Ni3PdSi4 (space group Pm) / GGA-PBEsol / density of states within about 0.2 eV of the Fermi level 0.285 states/eV per atom
AgInAsCl (space group I212121), -1% biaxial strain in the (001) plane / GGA-PBE / energy relative to the unstrained cell 0.872 meV/atom / mean in-plane stress, positive in tension -0.390 GPa
VMoP2I2 (space group P-6m2) / DFT-LDA / calculated band gap 0.00 eV
ordered Cd0.5Zn0.5S (space group R3m), +2.25% shear deformation between [11-20] and [1-100] / Stillinger-Weber (force field) / energy relative to the unstrained cell 1.529 meV/atom / shear stress 0.978 GPa
ordered Ba0.5Sr0.5ZrO3 (space group Amm2), (001) plane strained biaxially by +4.5% / GGA-PBEsol / lattice constant a 8.692 Å / lattice constant b 6.148 Å / lattice constant c 5.708 Å / density 5.481 g/cm³ / mean distance to the nearest neighbour 2.257 Å / shortest distance from Zr to its first shell of neighbours 2.094 Å
copper gallium oxide (space group Cmc21) / rev-vdW-DF2 / density of states within about 0.2 eV of the Fermi level 0.388 states/eV per atom
GeScGaTe4 (space group R3m), using the GeScSbTe4 cell parameters / rev-vdW-DF2 / density of states within about 0.2 eV of the Fermi level 0.460 states/eV per atom
ordered InAs0.5P0.5 (space group P-4m2), +1% [001] uniaxial strain / GGA-PBE / volume 28.1 Å³/atom